Calculated properties

## amorphous indium gallium zinc oxide with an atomic ratio of In:Ga:Zn = 3:2:1, O atom (neighbours Ga at 1.84 Å (which has 4 O), Ga at 1.86 Å (4 O), Zn at 2.13 Å (4 O), In at 2.62 Å (6 O)), defect-free quenched configuration #3, spectral broadening 1 eV, measured ZnO peak used as the energy calibration standard
r²SCAN with half a core hole results
remark: such values missed their lab check; a learned potential made the glass
onset of the O K-edge absorption (where the cross-section reaches 0.25 Mb): 532.45 eV
centroid of the O K-edge absorption (over 528 to 548 eV): 539.11 eV
peak energy of the O K-edge absorption (1st of 3 peaks): 536.6 eV
peak energy of the O K-edge absorption (2nd of 3 peaks): 538.3 eV
peak energy of the O K-edge absorption (3rd of 3 peaks): 545.9 eV

## Si₂N₂O [Cmc2₁], Ge at the Si position, M_tot = 0 μ_B at q = 0, M_tot = 1 μ_B at q = -1
HISS results
remark: one charge is never the lowest (negative U); such values missed their lab check
relaxation energy (charge 0, from the geometry of charge -1): 2.49 eV
Huang Rhys factor (charge 0, from the geometry of charge -1): 64
effective phonon energy (charge 0, along the 0/-1 configuration coordinate): 36 meV
effective phonon energy (charge -1, along the 0/-1 configuration coordinate): 39 meV
emission width at 0 K (hole capture at charge -1): 0.76 eV

## amorphous indium gallium zinc oxide with an atomic ratio of In:Ga:Zn = 1:1:4, O atom (bonded to 2 In and 2 Zn; 2.74 Å from the defect) at interstitial H (charge -1; as H on metal; nearest metals In at 1.8 Å, In at 2.1 Å, Zn at 2.2 Å, Zn at 2.4 Å and Zn at 3.2 Å)
LAK on r²SCAN geometries results
remark: such values missed their lab check; a learned potential made the glass; usually not the lowest form at this charge; the sign means little, as η is near 1
quadrupole coupling C_Q of ¹⁷O: -1.30 MHz

## gas-phase proton-transfer reaction Al(C₂H₅)₂(OH) + H₂O → Al(C₂H₅)(OH)₂ + C₂H₆
r²SCAN-D4//ωB97X-D3(BJ) results
reaction enthalpy at 298 K: -154.0 kJ/mol